LuSeI [Pmmn, orthorhombic]
functional: r²SCAN+rVV10 shifted to the HSE06 gap
refractive index for 589 nm light polarised parallel to the a-axis: 2.48
n (E ∥ b, λ = 589 nm): 2.48
n_c(589 nm): 2.34

Zn3Fe2Al4O12 [C2/m, monoclinic]
functional: r²SCAN+U
average Bader volume of Zn: 10.4 Å³
average Bader volume of Fe: 7.4 Å³
average Bader volume of Al: 3.2 Å³
average Bader volume of O: 12.4 Å³